Simulation summary

Crystal; Symmetry; Functional; Calculated band gap [eV]
Rb2BrI; P4/mmm; revPBE; 3.4
alpha-sodium azide; -; HSE06@PBE; 5.2